DFT results

Within r2SCAN on r2SCAN+rVV10 geometries, a surface Ru atom (bonded to H and 9 Ru; level with the adsorbate-free surface's top heavy atom; one of 2 alike) beside the adsorbed product of the step OMe* → H2C=O* + H* (earlier: OMe is adsorbed alone) on uncovered (0001) face of ruthenium (adsorbed at an areal density of 0.99/nm²) (remark: the product may have lower forms) is found to have a ground-state q_Bader(Ru) of 0.02 e and a Bader charge of Ru with the core hole (hole charge included) of -0.27 e.